DFT results

When the (010) facet of m-ZrO2 (7.9 Å thick) is calculated with PBE0@PBE, the calculated band gap is 4.30 eV. Experiment gives bulk ZrO2 (monoclinic, P21/c) a band gap of 5.83 eV (direct).
We ran r2SCAN on a neutral Ru-on-Sb antisite in Ru3Sb [Pm-3m] (32-atom cell, Sb-rich) and found that its formation energy is -2.19 eV.
When the neutral Ti_{i} defect in Sn3TiS8 [R-3m] (24 atoms per supercell) is calculated with LDA, the calculated widest gap near the Fermi level is 0.316 eV and the calculated gap between filled and empty levels is 0.000 eV.
We ran LDA on a 2D form of GeSb2Te4 [R3m] (1L) (remark: doubtful) and found that its electron affinity is 4.42 eV.
We ran PBE on the (111) facet of NaTl-type CdLi [Fd-3m] (11.6 Å thick) and found that its density of states within about 0.2 eV of the Fermi level is 0.403 states/eV per atom.
When the neutral V_{F} defect in matlockite (PbFCl) [P4/nmm] (24-atom supercell, elemental reference states) is calculated with LDA (remark: doubtful: it includes the strain energy of another functional's geometry), the formation energy is 5.34 eV.
When HfSi2N4 [Pm] is calculated with MACE-MPA-0 (machine-learned potential), the volume is 12.3 Å³/atom.
When the Zn_{Au} defect in P-AuBr ((001)-oriented, in-plane biaxial strain of -1.6%, 1 of 16 sites doped) is calculated with LDA (remark: doubtful: the moment doesn't fit the electron count, so bands are partly filled on this k-mesh), the net spin moment of the cell is 0.848 μB and the largest spin moment on one atom is 0.173 μB.